Within r2SCAN+rVV10, the reaction [C2H3O2]* + CoCp(CO)2 → [C2H3O2]Co(C5H5)(CO)* + CO (CoCp(CO)2 = dicarbonyl(cyclopentadienyl)cobalt) at a full inhibitor layer of acetic acid (bound by AcOH → C2H3O2* + ½ H2; 6.7 per nm²) on pristine Cu(111) (surface cell area 1.48 nm²) (remark: its electronic state is in doubt) is found to have a Co–O distance of the forming or breaking bond in the activated complex of 2.01 Å and a Co–C distance of the forming or breaking bond in the activated complex of 2.11 Å.